Computed values

KO$_{6}$ScZr$_{2}$ [P4/mmm, No. 123]
functional: PBEsol
mean atomic volume: 13.4 A^3/atom

ordered Ge$_{0.75}$Si$_{0.25}$ [P3m1, No. 156]
functional: PBEsol
mean atomic volume: 22.3 A^3/atom

Mg5Zn3S4Se4 [Cm], on the lattice of Cd5Zn3S4Se4
functional: revTPSS
calculated E$_{gap}$: 1.91 eV

CdGaInO$_{4}$ [R3m, No. 160]
functional: PBEsol
frequency of the lowest Γ-point optical mode (negative values denote imaginary frequencies): 64.56 cm^-1

BaO$_{6}$SnSrTi [Pmmm, No. 47], under 2.5 GPa pressure
functional: rigid-ion Morse (force field)
remark: without LO-TO splitting
top zone-centre optical mode: 771 cm^-1

NiPtRu$_{2}$ [P2/m, No. 10], using the Fe$_{2}$PtNi cell parameters
functional: optB88-vdW
D(E) averaged from about 0.2 eV below to about 0.2 eV above E$_{F}$: 1.395 states/eV per atom
average Fermi velocity: 3.308 10⁵ m/s
max. atomic spin moment m$_{s}$: 0.000 μ_B

C$_{6}$NbTa$_{4}$Ti [Cm, No. 8], under uniaxial strain of -3% in the [010] direction
functional: PBE
D(E) averaged from about 0.4 eV below to about 0.4 eV above E$_{F}$: 0.315 states/eV per atom
E$_{strained}$ − E$_{unstrained}$: 16.42 meV atom⁻¹
uniaxial stress (+ tensile, − compressive): -15.86 GPa

GeSi5 [Pmma], -2.4% uniaxial strain along [010]
functional: r2SCAN
hole eff. mass (directional harmonic avg.): 0.204 m₀
E$_{strained}$ − E$_{unstrained}$: 6.591 meV atom⁻¹
uniaxial stress (+ tensile, − compressive): -4.311 GPa

PtPdSe2S2, sheet, +1.5% uniaxial strain along a shortest lattice vector, other dimensions held
functional: PBE
E$_{strained}$ − E$_{unstrained}$: 1.713 meV atom⁻¹
in-plane uniaxial stress (+ tensile, − compressive): 0.788 N/m

zincblende Si$_{0.5}$Ge$_{0.5}$ [F$\bar{4}$3m, No. 216]
functional: PBE
bulk elastic modulus: 74 GPa

Cu$_{2}$Pt [C2/m, No. 12], +3% (001) biaxial strain
functional: PBE
lattice parameter a: 11.76 Å
lattice constant b: 2.806 Å
c-axis lattice parameter: 5.200 Å
mass per unit volume: 12.93 g cm⁻³
mean nearest-neighbor separation: 2.571 Å
minimum distance from Cu to its nearest neighbors: 2.562 Å

cubic LaAlO3 [Pm-3m]
functional: PBE
calculated E$_{gap}$: 3.55 eV
experiment: LaAlO3 (amorphous): band gap = 5.6 eV